Within GGA-PBEsol, Br on the Si face of 3C-SiC(111) at −1.4% strain (remark: counted from the hydrogen-terminated face) is found to have an added surface stress of -10.6 N/m. ⅔ H + ⅓ SH on Si(111) at +2% strain was studied in our DFT code (LDA) (remark: counted from the hydrogen-terminated face), where its added surface stress equals 0.135 N/m. a 2:1 CN:Br mixed monolayer on the silicon face of cubic (3C) SiC(111) was studied in VASP (PBE) (remark: counted from the hydrogen-terminated face), where its added surface stress equals -4.38 N/m. Within our DFT code (LDA), the CH3/SiH3-functionalized Si(111) surface (coverages of ⅔ and ⅓, respectively) at a strain of +1.2% (remark: counted from the hydrogen-terminated face) is found to have an added surface stress of -0.158 N/m. Within GGA-PBEsol, CN on the Si face of 3C-SiC(111) at −1% strain (remark: counted from the hydrogen-terminated face) is found to have an added surface stress of -3.16 N/m. Within GGA-PBEsol, ⅔ As + ⅓ CN on Ge(111) (remark: counted from the hydrogen-terminated face) is found to have an added surface stress of 1.98 N/m. Within GGA-PBEsol, ⅔ CH3 + ⅓ Br on Si(111) at −3% strain (remark: counted from the hydrogen-terminated face) is found to have an added surface stress of -0.399 N/m. the CH3/SiH3-functionalized Ge(111) surface (coverages of ⅔ and ⅓, respectively) at a strain of +1.2% was studied in our DFT code (LDA) (remark: counted from the hydrogen-terminated face), where its added surface stress equals -0.0761 N/m. Within GGA-PBEsol, Br on the Si face of 3C-SiC(111) at −2% strain (remark: counted from the hydrogen-terminated face) is found to have an added surface stress of -11.1 N/m. Within our DFT code (LDA), C-face 3C-SiC(111) terminated with 2/3 ML NC and 1/3 ML P under +3% strain (remark: counted from the hydrogen-terminated face) is found to have an added surface stress of -5.12 N/m. strained Ge(111) (+3%) functionalized with ⅔ monolayer of Cl and ⅓ monolayer of As was studied in VASP (PBE) (remark: counted from the hydrogen-terminated face), where its added surface stress equals 0.520 N/m. Within GGA-PBEsol, silicon (111) functionalized with a 2:1 mixed monolayer of chlorine and NC (remark: counted from the hydrogen-terminated face) is found to have an added surface stress of -0.142 N/m. Within VASP (PBE), F/Si(111) (remark: counted from the hydrogen-terminated face) is found to have an added surface stress of -0.382 N/m.